First-principles data

- ordered NaBa₀.₇₅Sr₀.₂₅As in #215: PBEsol formation enthalpy -0.83 eV per atom
- BeO in F-43m, +1.5% biaxial strain in the (001) plane: HSE06 calculated Eg (direct) 9.210 eV [lab value: unstrained BeO (P63mc): band gap = 10.5 eV (300 K, average over anisotropy)]
- ordered CaAs₀.₂₅P₂.₇₅ in #1: PBEsol (remark: without LO-TO splitting) highest phonon wavenumber at q = 0 (without LO–TO splitting) 454 cm-1
- ordered LiSn₀.₅Ge₀.₅Te₂ in #42: PBEsol (remark: doubtful: it relaxed to a cell whose proportions differ from the given one's by over 8%) bulk elastic modulus 20 GPa
- BiSeO in #139: BLYP calculated energy band gap 0.47 eV
- HgZnSeS in Cc, +2.4% uniaxial strain along [010]: Stillinger-Weber (force field) volume 24.1 A^3/atom
- AlB₄N₃P₂ in #8: HSE06 formation enthalpy -0.46 eV per atom
- KIF₂ in #194: vdW-DF3-opt1 me* 0.82 m₀
- Na₄H₄TeS₃ in #8: r²SCAN (remark: doubtful: two programs disagree under PBEsol) lowest Γ-point phonon frequency excluding acoustic modes (imaginary reported as negative) -275.8 cm-1
- ordered Cd₀.₅Zn₀.₅S₀.₅Se₀.₅ in #156: r²SCAN lowest Γ-point phonon frequency excluding acoustic modes (imaginary reported as negative) 25.90 cm-1, ε∞ (isotropic average) 5.868, direction-averaged n(0) 2.422
- LaSc₃ in #65: PBEsol volume 25.6 A^3/atom
- α-WB in I41/amd: r²SCAN resistivity ρ at 300 K 14.9 μΩ-cm [lab value: WB (β, orthorhombic Bf CrB-type, Cmcm): resistivity = 25 μΩ cm]